DFT results

Formula	Symmetry	System	Method	Remark	Result
Bi2ZnO5	Pbca, orthorhombic	point defect Ca_i	the study of a defect in DD-RSH-CAM (with r²SCAN's lattice and size correction)	-	DD-RSH-CAM donor ionization energy 0.39 eV; depth of the deepest CTL from the closest band edge (DD-RSH-CAM functional) 0.39 eV
ordered GeSe0.875S0.125	P-1, triclinic	point defect Cu_i	the study of a defect in DD-RSH-CAM (with r²SCAN+rVV10's lattice and size correction)	-	DD-RSH-CAM donor ionization energy 0.07 eV; depth of the deepest CTL from the closest band edge (DD-RSH-CAM functional) 0.07 eV
Ba2CdAs2	Cmc2_1, orthorhombic	point defect Se_As	a hydrogen-like model (on r²SCAN's band mass)	a hydrogen-like estimate	DD-RSH-CAM donor ionization energy 0.01 eV; depth of the deepest CTL from the closest band edge (DD-RSH-CAM functional) 0.01 eV
Ag2CdSnTe3S	Cm, monoclinic	point defect Ge_Ag	a hydrogen-like model (on r²SCAN+rVV10's band mass)	a hydrogen-like estimate	DD-RSH-CAM donor ionization energy 0.01 eV; depth of the deepest CTL from the closest band edge (DD-RSH-CAM functional) 0.01 eV
zinc-blende MgTe	-	point defect Fe_i	the study of a defect in DD-RSH-CAM (with r²SCAN+rVV10's lattice and size correction)	-	DD-RSH-CAM donor ionization energy 0.54 eV; defect acceptor level above the VBM (DD-RSH-CAM) 3.49 eV; depth of the deepest CTL from the closest band edge (DD-RSH-CAM functional) 1.99 eV
hexagonal ZnTe	P6_3mc, hexagonal	point defect Co_i	the study of a defect in DD-RSH-CAM (with r²SCAN+rVV10's lattice and size correction)	-	DD-RSH-CAM donor ionization energy 0.41 eV; defect acceptor level above the VBM (DD-RSH-CAM) 2.42 eV; depth of the deepest CTL from the closest band edge (DD-RSH-CAM functional) 0.71 eV
In7AlAs8	F-43m	As vacancy	a hydrogen-like model (on r²SCAN+rVV10's band mass)	a hydrogen-like estimate	DD-RSH-CAM donor ionization energy 0.00 eV
InS	I4/mmm	interstitial Tl	a hydrogen-like model (on r²SCAN's band mass)	a hydrogen-like estimate	DD-RSH-CAM donor ionization energy 0.00 eV
ordered Mg0.5Cd0.5Te	P-4m2, tetragonal	point defect Li_Cd	the study of a defect in DD-RSH-CAM (with r²SCAN+rVV10's lattice and size correction)	-	DD-RSH-CAM donor ionization energy 2.39 eV; defect acceptor level above the VBM (DD-RSH-CAM) 0.50 eV; depth of the deepest CTL from the closest band edge (DD-RSH-CAM functional) 0.50 eV
tetragonal YOF	-	vanadium incorporated on the Y sublattice	the study of a defect in DD-RSH-CAM (with r²SCAN's lattice and size correction)	-	DD-RSH-CAM donor ionization energy 5.94 eV; defect acceptor level above the VBM (DD-RSH-CAM) 5.43 eV; depth of the deepest CTL from the closest band edge (DD-RSH-CAM functional) 3.09 eV
LiNb3O8	P2_1/c, monoclinic	point defect Nb_Li	the study of a defect in DD-RSH-CAM (with r²SCAN's lattice and size correction)	-	DD-RSH-CAM donor ionization energy 0.90 eV; depth of the deepest CTL from the closest band edge (DD-RSH-CAM functional) 1.87 eV
ordered Mg0.75Zn0.25O	Cm, monoclinic	point defect Li_Mg	the study of a defect in DD-RSH-CAM (with r²SCAN's lattice and size correction)	-	DD-RSH-CAM donor ionization energy 4.78 eV; defect acceptor level above the VBM (DD-RSH-CAM) 2.66 eV; depth of the deepest CTL from the closest band edge (DD-RSH-CAM functional) 2.66 eV
β-InSe	-	point defect Se_i	the study of a defect in DD-RSH-CAM (with r²SCAN+rVV10's lattice and size correction)	-	DD-RSH-CAM donor ionization energy 1.48 eV; depth of the deepest CTL from the closest band edge (DD-RSH-CAM functional) 0.07 eV
beta-MgMoO4	C2/m, monoclinic	point defect H_i	the study of a defect in DD-RSH-CAM (with r²SCAN's lattice and size correction)	-	DD-RSH-CAM donor ionization energy 3.17 eV; defect acceptor level above the VBM (DD-RSH-CAM) 7.10 eV; depth of the deepest CTL from the closest band edge (DD-RSH-CAM functional) 3.17 eV; DD-RSH-CAM defect formation energy of the +1 hydrogen interstitial at the valence band edge (relative to gaseous H2) -3.75 eV
ordered GeTe0.875Se0.125	R3m, rhombohedral	point defect V_Se	the study of a defect in DD-RSH-CAM (with r²SCAN+rVV10's lattice and size correction)	-	DD-RSH-CAM donor ionization energy 0.25 eV; depth of the deepest CTL from the closest band edge (DD-RSH-CAM functional) 0.24 eV
moganite-type AlPO4	-	point defect Cl_i	the study of a defect in DD-RSH-CAM (with r²SCAN's lattice and size correction)	-	DD-RSH-CAM donor ionization energy 6.41 eV; defect acceptor level above the VBM (DD-RSH-CAM) 4.65 eV; depth of the deepest CTL from the closest band edge (DD-RSH-CAM functional) 4.65 eV
S8O	Pca2_1, orthorhombic	point defect Na_i	the study of a defect in DD-RSH-CAM (with r²SCAN+rVV10's lattice and size correction)	-	DD-RSH-CAM donor ionization energy 1.31 eV; defect acceptor level above the VBM (DD-RSH-CAM) 3.32 eV; depth of the deepest CTL from the closest band edge (DD-RSH-CAM functional) 1.31 eV
Cd4Te6O13Cl6	P-1, triclinic	point defect N_i	the study of a defect in DD-RSH-CAM (with r²SCAN+rVV10's lattice and size correction)	-	DD-RSH-CAM donor ionization energy 3.58 eV; defect acceptor level above the VBM (DD-RSH-CAM) 2.96 eV; depth of the deepest CTL from the closest band edge (DD-RSH-CAM functional) 2.87 eV
CaGeO3 perovskite	Pnma, orthorhombic	point defect P_i	the study of a defect in DD-RSH-CAM (with r²SCAN's lattice and size correction)	-	DD-RSH-CAM donor ionization energy 0.25 eV; defect acceptor level above the VBM (DD-RSH-CAM) 4.91 eV; depth of the deepest CTL from the closest band edge (DD-RSH-CAM functional) 2.32 eV
InSeS	P2_1/c, monoclinic	point defect Mg_i	the study of a defect in DD-RSH-CAM (with r²SCAN+rVV10's lattice and size correction)	-	DD-RSH-CAM donor ionization energy 1.46 eV; depth of the deepest CTL from the closest band edge (DD-RSH-CAM functional) 1.02 eV
Ag3AsS4	Pmn21	interstitial Cd	the study of a defect in DD-RSH-CAM (with r²SCAN's lattice and size correction)	-	DD-RSH-CAM donor ionization energy 1.01 eV; depth of the deepest CTL from the closest band edge (DD-RSH-CAM functional) 1.01 eV
β-Al2Te3	P2_1/c, monoclinic	point defect Se_i	the study of a defect in DD-RSH-CAM (with r²SCAN+rVV10's lattice and size correction)	-	DD-RSH-CAM donor ionization energy 2.28 eV; defect acceptor level above the VBM (DD-RSH-CAM) 1.93 eV; depth of the deepest CTL from the closest band edge (DD-RSH-CAM functional) 0.93 eV
high-temperature GeSe2	-	point defect Mg_i	the study of a defect in DD-RSH-CAM (with r²SCAN+rVV10's lattice and size correction)	-	DD-RSH-CAM donor ionization energy 1.45 eV; defect acceptor level above the VBM (DD-RSH-CAM) 2.77 eV; depth of the deepest CTL from the closest band edge (DD-RSH-CAM functional) 1.45 eV
wurtzite GaN	-	point defect Mg_i	a hydrogen-like model (on r²SCAN's band mass)	a hydrogen-like estimate	DD-RSH-CAM donor ionization energy 0.03 eV; depth of the deepest CTL from the closest band edge (DD-RSH-CAM functional) 0.11 eV